## MoAl₂O₆ [P4₂/mnm, no. 136]
PBEsol+U results
hole conductivity effective mass (directional harmonic mean): 1.698 mₑ

## Y₆AsN₂S₂ (110) [C2/m, no. 12], 10.6 Å film
DFT (LDA) results
electron work function: 2.98 eV

## Zn₃Hg₂Cd₃S₈ [P3m1, no. 156]
Hartree-Fock results
calculated largest E_g near the Fermi energy: 8.079 eV
calculated energy gap between occupied and unoccupied states: 8.079 eV

## Ti2Ag5 [I4/mmm], (110) surface, 8.2 Å film
SevenNet-0 (machine-learned potential) results
E_surf: 1.09 J m⁻²

## ZrP [R3m, no. 160], Sb atom occupying a P lattice site (site 2 of 2), 1 in 14
r2SCAN+SOC results
substitution energy: 2.75 eV

## Al₃CoNb₂, (101̄0) surface slab, about 13 Å thick (on the ordered crystal's own axes), with Ru for the outermost Al
HISS results
calculated E_gap: 0.00 eV

## In₂Rh (111) [Fm3̄m, no. 225], 10.9 Å film
DFT-r2SCAN results
DOS within ~0.2 eV of E_F: 0.544 states/eV per atom

## GaInPSb (100) [Pmm2, no. 25], 14.7 Å film
sX-LDA results
conduction band minimum below the vacuum level: 4.34 eV